Na2SrSbH (P42/mmc, tetragonal) / r2SCAN+rVV10 / crystal density 3.64 g cm⁻³ / ΔE vs. competing phases 38 meV/atom / cohesive energy of the solid 2.57 eV atom⁻¹
Cs2PbGeBr6 (Fm-3m, cubic) / r2SCAN+rVV10 / crystal density 4.64 g cm⁻³ / ΔE vs. competing phases 22 meV/atom / cohesive energy of the solid 3.10 eV atom⁻¹
BiAuO3 (Pnma, orthorhombic) / r2SCAN / crystal density 10.08 g cm⁻³ / cohesive energy of the solid 3.57 eV atom⁻¹
CoAlSi (F-43m, cubic) / PBE / crystal density 4.56 g cm⁻³ / ΔE vs. competing phases 86 meV/atom / cohesive energy of the solid 4.74 eV atom⁻¹ / Fermi-level density of states 0.66 per eV per atom
Sr2SnB6S12 (Cc, monoclinic) / r2SCAN / crystal density 2.60 g cm⁻³ / cohesive energy of the solid 4.66 eV atom⁻¹
sulvanite copper niobium selenide / r2SCAN+rVV10 / crystal density 5.63 g cm⁻³ / ΔE vs. competing phases -72 meV/atom / cohesive energy of the solid 4.32 eV atom⁻¹
ZrNi3B2 (P6/mmm, hexagonal) / r2SCAN / crystal density 7.63 g cm⁻³ / cohesive energy of the solid 5.81 eV atom⁻¹ / Fermi-level density of states 0.659 per eV per atom
SrNH (R3m) / r2SCAN+rVV10 / crystal density 4.14 g cm⁻³ / ΔE vs. competing phases 32 meV/atom / cohesive energy of the solid 3.87 eV atom⁻¹
Th2PoO6 (Imm2, orthorhombic) / r2SCAN / crystal density 9.85 g cm⁻³ / cohesive energy of the solid 6.58 eV atom⁻¹
ScInO2 (R-3m, rhombohedral) / r2SCAN+rVV10 / crystal density 5.62 g cm⁻³ / cohesive energy of the solid 5.89 eV atom⁻¹ / Fermi-level density of states 0.043 per eV per atom
RbBrF2 (C2/m) / r2SCAN+rVV10 / crystal density 3.92 g cm⁻³ / cohesive energy of the solid 2.92 eV atom⁻¹
sodium tin tribromide (NaSnBr3) (P31c, trigonal) / r2SCAN+rVV10 / crystal density 4.00 g cm⁻³ / ΔE vs. competing phases 43 meV/atom / cohesive energy of the solid 2.98 eV atom⁻¹
ordered K0.5Na0.5BO2 (R32, rhombohedral) / r2SCAN / crystal density 2.42 g cm⁻³ / ΔE vs. competing phases 31 meV/atom / cohesive energy of the solid 5.63 eV atom⁻¹
CuGaAl (F-43m) / r2SCAN / crystal density 5.69 g cm⁻³ / cohesive energy of the solid 3.61 eV atom⁻¹ / Fermi-level density of states 0.254 per eV per atom
Cs2Cu3InS4 (C222) / r2SCAN+rVV10 / crystal density 5.13 g cm⁻³ / cohesive energy of the solid 3.69 eV atom⁻¹
Al4Sb2O9 (R-3, rhombohedral) / r2SCAN / crystal density 4.34 g cm⁻³ / ΔE vs. competing phases 18 meV/atom / cohesive energy of the solid 5.67 eV atom⁻¹
Ti3N2H (R3m, rhombohedral) / r2SCAN / crystal density 4.99 g cm⁻³ / ΔE vs. competing phases -1 meV/atom / cohesive energy of the solid 5.85 eV atom⁻¹ / Fermi-level density of states 0.26 per eV per atom
GeSeF2 (I-4m2) / r2SCAN+D4 / crystal density 4.19 g cm⁻³ / ΔE vs. competing phases 52 meV/atom
KLiBeF4 (C2/c) / r2SCAN+rVV10 / crystal density 2.02 g cm⁻³ / cohesive energy of the solid 4.68 eV atom⁻¹
tungsten(VI) dioxydibromide (WO2Br2) (Cc, monoclinic) / r2SCAN+D4 / crystal density 5.56 g cm⁻³ / ΔE vs. competing phases -32 meV/atom
NbVO5 (P4/n, tetragonal) / r2SCAN / crystal density 4.03 g cm⁻³ / ΔE vs. competing phases 7 meV/atom / cohesive energy of the solid 6.33 eV atom⁻¹
SnBrF (P21, monoclinic) / r2SCAN+rVV10 / crystal density 5.20 g cm⁻³ / ΔE vs. competing phases 8 meV/atom / cohesive energy of the solid 3.59 eV atom⁻¹
LaBi2O4Cl (P4/mmm, tetragonal) / r2SCAN / crystal density 7.61 g cm⁻³ / ΔE vs. competing phases -55 meV/atom / cohesive energy of the solid 4.80 eV atom⁻¹
Ni2PtSi (I4/mcm, tetragonal) / r2SCAN / crystal density 11.83 g cm⁻³ / cohesive energy of the solid 5.40 eV atom⁻¹ / Fermi-level density of states 0.271 per eV per atom